Simulation summary

In3GaTe2Se2 (P3m1), neutral Ga vacancy, 32-atom cell by r²SCAN -> highest spin moment of any atom 0.071 Bohr magnetons
CaCdBr4 (P2/m), 2D slab, 2 layers by PBE+D3(BJ) -> VBM depth below vacuum 7.4 eV
MgZnSe2 (P6_3mc) by PBE -> bulk modulus B 50 GPa
2H-CuGaO2 (P6_3/mmc) by PBE -> E_f -1.3 eV/atom
Li2ZrWO6 (R3), Nb_{W} defect, 1 in 4 by PBEsol -> energy of substitution 0.7 eV
NiMoP2 (P63/mmc), neutral P-on-Mo antisite, 32-atom cell, from the pure elements by LDA (remark: doubtful: it includes the strain energy of another functional's geometry) -> defect formation enthalpy ΔHf 3.5 eV
AlNb2 (P6_3/mmc) by PBEsol -> near-Fermi-level density of states (DOS, window half-width ≈ 0.2 eV) 0.745 states/eV per atom
MoSi4C5 (P3m1), neutral Mo_{Si} defect (site 2 of 4), 40-atom cell, from the pure elements by MACE-MPA-0 (machine-learned potential) -> defect formation enthalpy ΔHf 3.7 eV
(010)-oriented Ga3Sb2P surface (Imm2), 12.5 Å film by PBEsol -> VBM depth below vacuum 4.5 eV
SiGe5C2 (P-42m) by GFN1-xTB (tight binding) -> longitudinal sound speed in the polycrystalline material 5.756 km s⁻¹, S-wave velocity of the polycrystalline material 3.105 km s⁻¹, elastic-constant Debye temperature TD 393.0 K
SnGeSSe (Pmc21), sheet, 1 layer by HSE06@PBE (remark: doubtful) -> VBM depth below vacuum 5.2 eV
SrPb2Al3Ge3H3 (R3) by PBEsol -> E_f -0.1 eV/atom